First-principles data

Ga4PSb3 [Amm2, No. 38], at the lattice parameters of Ga4AsSb3
functional: DFT (PBE)
average nearest-neighbor distance ⟨dNN⟩: 2.571 Å
average nearest-neighbor distance at the 4-coordinate P site: 2.520 Å

Ag2Ga2SeTe3 [Fmm2, No. 42], at the lattice parameters of In2Ga2SeTe3
functional: DFT (PBEsol)
average nearest-neighbor distance ⟨dNN⟩: 2.616 Å
average nearest-neighbor distance at the 10-coordinate Ag site: 3.367 Å

GeS (germanium(II) sulfide), nanosheet, in-plane εxx = εyy = +1.5%
functional: DFT (PBE)
average nearest-neighbor distance ⟨dNN⟩: 2.420 Å
geometric thickness (center to center of the outermost atoms): 2.555 Å
smallest first-neighbour distance of germanium: 2.420 Å
maximum distance from Ge to its first-shell neighbors: 2.482 Å

Cd4Hg4S7Se [Pm], +1% biaxial strain in the (001) plane, other dimensions held
functional: DFT (PBEsol)
average nearest-neighbor distance ⟨dNN⟩: 2.556 Å
smallest first-neighbour distance of mercury: 2.550 Å
maximum distance from Hg to its first-shell neighbors: 2.659 Å

MoCoZn2 [P4/mmm, No. 123], strained +2.25% in shear between [001] and [110]
functional: DFT (PBE)
average nearest-neighbor distance ⟨dNN⟩: 2.586 Å
smallest first-neighbour distance of molybdenum: 2.615 Å
maximum distance from Mo to its first-shell neighbors: 2.861 Å

Mg5Hg [P2/m, No. 10], at the lattice parameters of Mg5Zn
functional: DFT (PBEsol)
average nearest-neighbor distance ⟨dNN⟩: 2.971 Å
average nearest-neighbor distance at the 12-coordinate Hg site: 3.075 Å

Ruddlesden-Popper distrontium stannate [I4/mmm, No. 139], at the lattice parameters of Sr2ZrO4
functional: DFT (PBEsol)
average nearest-neighbor distance ⟨dNN⟩: 2.163 Å
average nearest-neighbor distance at the 6-coordinate Sn site: 2.060 Å

Ga3ScO6 [R3, No. 146], at the lattice parameters of Ga3AlO6
functional: DFT (PBE)
average nearest-neighbor distance ⟨dNN⟩: 1.916 Å
average nearest-neighbor distance at the 6-coordinate Sc site: 2.078 Å

Mo2SSe3, nanosheet
functional: DFT (PBEsol)
average nearest-neighbor distance ⟨dNN⟩: 2.453 Å
geometric thickness (center to center of the outermost atoms): 3.381 Å
a: 3.236 Å
b-axis lattice constant: 5.600 Å
avg. 1NN shell distance (Mo site): 2.669 Å

LiNa2CuSe2 [P-6m2], +1% biaxial strain in the (0001) plane, other dimensions held
functional: DFT (PBEsol)
average nearest-neighbor distance ⟨dNN⟩: 2.654 Å
smallest first-neighbour distance of sodium: 3.115 Å
maximum distance from Na to its first-shell neighbors: 3.137 Å

PbSnSSe [Pmm2, No. 25], strained +2.4% in shear between [100] and [010]
functional: DFT (PBE)
average nearest-neighbor distance ⟨dNN⟩: 2.900 Å
smallest first-neighbour distance of tin: 2.894 Å
maximum distance from Sn to its first-shell neighbors: 3.162 Å

SnZnSeTe [Pm, No. 6], ε_biax = -3% in the (001) plane, all other strains zero
functional: r2SCAN meta-GGA
average nearest-neighbor distance ⟨dNN⟩: 2.526 Å
smallest first-neighbour distance of zinc: 2.379 Å
maximum distance from Zn to its first-shell neighbors: 2.564 Å

ScTeCl, nanosheet, ε = +2% along the shortest lattice translation, zero transverse strain
functional: r2SCAN meta-GGA
average nearest-neighbor distance ⟨dNN⟩: 2.456 Å
geometric thickness (center to center of the outermost atoms): 5.921 Å
smallest first-neighbour distance of scandium: 2.264 Å
maximum distance from Sc to its first-shell neighbors: 2.264 Å

Si2CGe [Cm, No. 8], ε_biax = +2% in the (001) plane, all other strains zero
functional: DFT (PBEsol)
average nearest-neighbor distance ⟨dNN⟩: 2.056 Å
smallest first-neighbour distance of germanium: 2.317 Å
maximum distance from Ge to its first-shell neighbors: 2.476 Å

PrAu2Al2 [P4/nmm], +1.5% biaxial strain in the (110) plane, other dimensions held
functional: DFT (PBEsol)
average nearest-neighbor distance ⟨dNN⟩: 2.711 Å
smallest first-neighbour distance of gold: 2.516 Å
maximum distance from Au to its first-shell neighbors: 2.598 Å

NbOBrI, sheet
functional: DFT (PBE)
remark: doubtful
average nearest-neighbor distance ⟨dNN⟩: 2.283 Å